{"compound": "BaMg2O3(100) surface", "space_group": "Immm", "system": "8.9 Å thick film", "method": "LDA", "EA [eV]": 2.2}
{"compound": "CoAsO4(110) surface", "space_group": "Imma", "system": "6.0 Å thick film", "method": "HSE06", "EA [eV]": 4.2}
{"compound": "ordered Mg0.25Cd0.75Se0.25Te0.75(11-20) surface", "space_group": "P3m1", "system": "4.5 Å thick film", "method": "HSE06", "EA [eV]": 3.1}
{"compound": "CaMgF4(110) surface", "space_group": "C2/c", "system": "9.6 Å thick film", "method": "GAM", "EA [eV]": 1.1}
{"compound": "Pb2CdSe3(10-10) surface", "space_group": "P-3m1", "system": "3.6 Å thick film", "method": "PBEsol", "EA [eV]": 4.0}
{"compound": "Ni2PtF8(001) surface", "space_group": "C2/m", "system": "12.5 Å thick film", "method": "r2SCAN", "remark": "not the ground state", "EA [eV]": 5.6}
{"compound": "ordered Hg0.5Zn0.5S0.25Te0.75(010) surface", "space_group": "Cm", "system": "10.8 Å thick film", "method": "r2SCAN+D4", "EA [eV]": 4.2}
{"compound": "CsVSe2(001) surface", "space_group": "C2/c", "system": "10.6 Å thick film", "method": "r2SCAN", "EA [eV]": 3.9}
{"compound": "LuCuO2(11-20) surface", "space_group": "R-3m", "system": "3.4 Å thick film", "method": "AM05", "EA [eV]": 2.4}
{"compound": "CsHO(100) surface", "space_group": "Pnma", "system": "6.6 Å thick film", "method": "HSE06", "EA [eV]": 0.7}
{"compound": "Rb2HfF6", "space_group": "P-3m1", "system": "(11-20) surface, 9.1 Å film", "method": "LDA", "EA [eV]": 1.9}
{"compound": "Pt2SSe2Te", "space_group": "P21", "system": "sheet, 3 layers", "method": "HSE12+SOC", "remark": "doubtful", "EA [eV]": 4.7}
{"compound": "CaC4O4(110) surface", "space_group": "I4_1/amd", "system": "9.7 Å thick film", "method": "TASK", "EA [eV]": 2.8}
{"compound": "SrAg2GeS4(001) surface", "space_group": "I222", "system": "11.4 Å thick film", "method": "HSE06", "EA [eV]": 3.5}
{"compound": "ordered Mg0.6Hg0.4Se(100) surface", "space_group": "I-4m2", "system": "6.4 Å thick film", "method": "PBEsol", "EA [eV]": 4.2}
{"compound": "ScCoH3(100) surface", "space_group": "Cmcm", "system": "3.4 Å thick film", "method": "r2SCAN", "EA [eV]": 2.5}
{"compound": "PtPS(001) surface", "space_group": "P2_13", "system": "11.6 Å thick film", "method": "r2SCAN+D3(BJ)", "EA [eV]": 5.2}
{"compound": "Ca2PbBr6", "space_group": "C2/m", "system": "nanosheet, 1-layer", "method": "HISS+SOC", "EA [eV]": 3.8}
{"compound": "SrW2O6", "space_group": "C2/m", "system": "(010) surface, 4.4 Å film", "method": "r2SCAN", "EA [eV]": 3.6}
{"compound": "UBi2O6(10-10) surface", "space_group": "P-3m1", "system": "10.0 Å thick film", "method": "r2SCAN", "EA [eV]": 4.6}
{"compound": "TeO2", "space_group": "Fdd2", "system": "(010) surface, 7.9 Å film", "method": "HSEsol+SOC", "EA [eV]": 2.6}
{"compound": "MgHg2SSe2(110) surface", "space_group": "Cmc2_1", "system": "12.6 Å thick film", "method": "HSE06", "EA [eV]": 4.3}
{"compound": "YCuBi2(100) surface", "space_group": "P4/nmm", "system": "4.5 Å thick film", "method": "HSE06", "EA [eV]": 4.0}
{"compound": "PbCd3S4(010) surface", "space_group": "Cm", "system": "6.3 Å thick film", "method": "LDA", "EA [eV]": 3.7}